monoclinic Sr₃ScZr₂As₆ (strontium scandium zirconium arsenide) (C2/m) by r²SCAN+rVV10 => reflectivity at 450 nm 27 %, reflectivity at 550 nm 40 %, reflectivity at 633 nm 41 %, reflectivity at 650 nm 40 %
rhombohedral TlGdS₂ (thallium gadolinium sulfide) (R3̄m) by r²SCAN+rVV10 => Curie–Weiss temperature -17 K
Ti5NiSb3 (P63/mcm) by r²SCAN => shear modulus G 71.4 GPa, modulus of elasticity in tension 181 GPa, Poisson ratio 0.27, density 7.06 g/cm^3, bulk modulus (K) 129 GPa, universal anisotropic index 0.10
monoclinic Sr₂AuZn intermetallic (P2₁/m) by r²SCAN => Im ε_inter at ħω = 0.5 eV 63, Im ε_inter at ħω = 0.75 eV 51, Im ε_inter at ħω = 1 eV 26, Im ε_inter at ħω = 1.25 eV 19, Im ε_inter at ħω = 1.5 eV 13, Im ε_inter at ħω = 2 eV 6.2
orthorhombic platinum dibismuthide by r²SCAN+rVV10 => DOS at the Fermi level (SOC included) 0.21 per eV per atom
triclinic C₁₆H₁₅FN₂O₄ (P1̄) by HSE => calculated direct gap Eg^dir 4.18 eV, calculated band gap with SOC 4.17 eV
hexagonal SrMg₃Ag₂ intermetallic (P6/mmm) by r²SCAN => formation energy per atom -0.2 eV per atom
monoclinic C₈H₁₆N₂O₆ (P2₁/c) by r²SCAN+rVV10 => calculated band gap 3.4 eV